Relaxed structures from a DFT study of SiH2Cl2 adsorbed on Si-terminated C54-TiSi2(111) precovered with 1.7 C6H6 per nm²

They can include metastable forms and reference structures, such as a clean host or a free molecule. Learned potentials proposed many of the starting structures, and made any amorphous part.

A slab (C18Cl2H20Si65Ti32), relaxed in rev-vdW-DF2 with the first 40 atoms held:
137
Lattice="13.9682 0 0 -5.9337 13.0041 0 0 0 27.5" pbc="T T F"
Si 10.981 0.555 6
Si 1.509 2.181 6
Si 6.006 3.806 6
Si 10.502 5.432 6
Si 1.03 7.057 6
Si 5.526 8.683 6
Si -3.946 10.308 6
Si 0.551 11.934 6
Si 8.08 1.548 6.934
Si -1.392 3.174 6.934
Si 3.104 4.799 6.934
Si 7.601 6.425 6.934
Si -1.871 8.05 6.934
Si 2.625 9.676 6.934
Si 7.122 11.301 6.934
Si -2.35 12.927 6.934
Ti 13.449 0.798 7.256
Ti 3.977 2.423 7.256
Ti 8.473 4.049 7.256
Ti -0.999 5.674 7.256
Ti 3.498 7.3 7.256
Ti 7.994 8.925 7.256
Ti -1.478 10.551 7.256
Ti 3.019 12.176 7.256
Ti 6.051 0.165 8.19
Ti 10.548 1.791 8.19
Ti 1.076 3.416 8.19
Ti 5.572 5.042 8.19
Ti 10.068 6.667 8.19
Ti 0.597 8.293 8.19
Ti 5.093 9.918 8.19
Ti -4.379 11.544 8.19
Si 1.948 1.04 8.512
Si 6.445 2.666 8.512
Si 10.941 4.291 8.512
Si 1.469 5.917 8.512
Si 5.965 7.542 8.512
Si -3.506 9.168 8.512
Si 0.99 10.793 8.512
Si 5.486 12.419 8.512
Si 8.507 0.455 9.455
Si 13.003 2.083 9.457
Si 3.531 3.706 9.456
Si 8.027 5.332 9.457
Si -1.446 6.959 9.456
Si 3.051 8.582 9.458
Si 7.548 10.209 9.456
Si -1.926 11.834 9.456
Si 4.336 1.295 9.732
Si 8.832 2.921 9.742
Si -0.639 4.548 9.734
Si 3.857 6.171 9.739
Si 8.354 7.796 9.735
Si -1.119 9.424 9.738
Si 3.378 11.046 9.734
Si 7.873 12.676 9.738
Si 10.915 0.671 10.538
Si 1.442 2.293 10.539
Si 5.937 3.918 10.541
Si 10.433 5.542 10.537
Si 0.961 7.171 10.548
Si 5.456 8.795 10.544
Si -4.015 10.422 10.542
Si 0.48 12.047 10.525
Ti 6.816 1.527 11.132
Ti 11.314 3.156 11.14
Ti 1.842 4.781 11.132
Ti 6.338 6.407 11.132
Ti -3.134 8.032 11.137
Ti 1.361 9.661 11.136
Ti 5.859 11.283 11.131
Ti -3.615 12.91 11.133
Ti 13.368 0.937 11.905
Ti 3.891 2.562 11.891
Ti 8.391 4.189 11.909
Ti -1.079 5.816 11.894
Ti 3.414 7.437 11.902
Ti 7.907 9.067 11.894
Ti -1.559 10.691 11.905
Ti 2.937 12.315 11.892
Si 4.697 0.223 12.256
Si 9.185 1.848 12.274
Si -0.274 3.473 12.255
Si 4.211 5.1 12.28
Si 8.711 6.726 12.265
Si -0.761 8.35 12.268
Si 3.735 9.976 12.269
Si 8.231 11.601 12.272
Si 11.062 0.449 12.89
Si 1.597 2.089 12.901
Si 6.086 3.696 12.895
Si 10.591 5.359 12.898
Si 1.121 6.957 12.908
Si 5.614 8.582 12.903
Si -3.862 10.203 12.895
Si 0.642 11.856 12.882
H 11.654 3.114 15.249
H 4.366 1.61 15.417
H -0.619 4.932 15.358
H 6.543 6.281 15.382
H 8.119 8.212 15.378
H -3.177 12.717 15.417
C 4.716 0.599 15.638
C -1.307 2.899 15.615
C -2.122 12.536 15.642
C -0.353 3.918 15.67
C 7.588 6.136 15.673
C 8.472 7.218 15.668
C 6.071 0.367 15.885
H 6.781 1.199 15.865
H -2.38 10.406 15.901
C -1.671 11.239 15.901
H 12.258 0.802 15.95
C 13.002 1.6 16.001
C 8.04 4.867 16.04
C 9.81 7.029 16.025
H -3.464 7.874 16.014
C 0.946 3.638 16.104
H 7.344 4.024 16.053
H 1.697 4.432 16.135
C 0.588 12.072 16.142
C -0.317 11.006 16.154
H 0.039 9.99 16.341
H 1.65 11.889 16.323
C 0.331 1.32 16.437
C 9.374 4.678 16.405
C 10.26 5.759 16.399
C 1.287 2.339 16.491
H 0.597 0.304 16.739
H 9.726 3.688 16.705
H 11.302 5.608 16.689
H 2.3 2.121 16.838
Cl 4.649 3.947 17.563
Si 4.957 4.751 19.441
Cl 6.696 5.839 19.456
H 3.821 5.657 19.735
H 5.081 3.632 20.407
